Simulation summary

## γ2-Mn<sub>5</sub>Al<sub>8</sub>(01-12) slab (R3m)
r2SCAN results
surface energy γ: 1.59 J/m^2

## CdSe<sub>2</sub> (Pbca)
r2SCANh results
calculated smallest valence-to-conduction band separation at the same k-point: 1.44 eV
calculated E<sub>g</sub>^SOC: 1.25 eV
crystal density: 5.95 g/cc
decomposition energy ΔE<sub>d</sub> (compound minus competing phases): 69 meV atom⁻¹

## NbWO<sub>4</sub> (P-1)
r2SCAN results
crystal density: 8.25 g/cc
decomposition energy ΔE<sub>d</sub> (compound minus competing phases): 64 meV atom⁻¹
cohesive energy: 6.71 eV atom⁻¹
D(E<sub>F</sub>): 0.37 per eV per atom

## Ba<sub>4</sub>MnCu<sub>4</sub>Al (P2<sub>1</sub>/m)
r2SCAN+rVV10 results
calculated E<sub>gap</sub>: 0.00 eV

## ScGa<sub>3</sub>O<sub>6</sub> (R3)
PBE0 results
calculated E<sub>gap</sub>: 5.92 eV

## Ta<sub>2</sub>CSeS (P321)
r2SCAN+rVV10 results
formation energy: -1.00 eV atom⁻¹

## RbCuSc₂Zr₂F₁₆ (P1̄), (001)-oriented surface
r2SCAN results
remark: perhaps lowered by a distortion
surface energy γ: 0.75 J/m^2

## Ra2ZnTeO6 (P-3m1)
NEVPT2 results
Ni²⁺ ³T_2 absorption band energy: 0.96 eV
³T1(F) crystal-field transition energy of divalent nickel: 1.64 eV
energy of the ³T_1(³P) absorption band of Ni²⁺: 3.25 eV

## Be<sub>3</sub>Ga<sub>2</sub>Si<sub>6</sub>O<sub>18</sub> (P6/mcc)
r2SCAN results
net magnetization: 0.00 μB/atom

## Hf<sub>4</sub>In<sub>3</sub>AlC<sub>2</sub>(0001) slab (P-6m2)
r2SCAN results
remark: on the second side of (0001), next to In
activation barrier E<sub>a</sub> for dissociative adsorption of H<sub>2</sub>(g) calculated with the r2SCAN functional: 1.31 eV
TS energy for H<sub>2</sub> bond scission calculated with the r2SCAN meta-GGA: 1.31 eV
r2SCAN energy of H<sub>2</sub> fragments coadsorbed on neighboring sites: 0.54 eV

## Y<sub>2</sub>CuO<sub>4</sub>(310) slab (Cmce)
r2SCAN+U+rVV10 results
surface energy γ: 1.52 J/m^2

## RbCa<sub>5</sub>Nb<sub>6</sub>O<sub>19</sub> (Pmc2<sub>1</sub>)
r2SCAN results
net magnetization: 0.00 μB/atom

## BaBeGeO<sub>4</sub> (Pna2<sub>1</sub>)
r2SCAN results
net magnetization: 0.00 μB/atom

## Na2Ca9Sn3O4 (Cmmm), (010) surface
RPBE results
nitrogen adsorption energy calculated with the RPBE functional: 0.41 eV

## I-phase Cu<sub>2</sub>MoS<sub>4</sub>(001) slab
r2SCAN+rVV10 results
IP: 5.94 eV

## MgMoO<sub>4</sub> (P-1)
r2SCAN results
G: 12 GPa
Young's modulus (Y): 29 GPa

## TlAgMgCdSe<sub>4</sub> (P-42c)
r2SCAN results
G: 14 GPa
Young's modulus (Y): 39 GPa

## LaAg<sub>3</sub>Al<sub>4</sub>O<sub>12</sub> (Im-3)
r2SCAN results
bulk modulus: 213 GPa

## Zr<sub>4</sub>IrPt<sub>3</sub>Au<sub>4</sub> (Amm2)
LDA results
formation energy: -0.87 eV atom⁻¹

## ZnW<sub>2</sub>O<sub>6</sub> (Pmn2<sub>1</sub>)
r2SCAN+U results
crystal density: 8.41 g/cc
decomposition energy ΔE<sub>d</sub> (compound minus competing phases): 115 meV atom⁻¹

## CdAl<sub>2</sub>SiSb<sub>4</sub> (I-42m)
r2SCAN+rVV10 results
formation energy: -0.09 eV atom⁻¹

## LiSrYMg<sub>3</sub>N<sub>4</sub> (Pc)
r2SCAN results
G: 83 GPa
Young's modulus (Y): 198 GPa

## Ti<sub>3</sub>Hg<sub>4</sub>B<sub>4</sub> (P-3m1)
r2SCAN results
cell volume per atom: 14.1 Å³/atom

## Ba<sub>3</sub>HgTe<sub>3</sub> (P4/nmm)
HSE06 results
calculated smallest valence-to-conduction band separation at the same k-point: 1.85 eV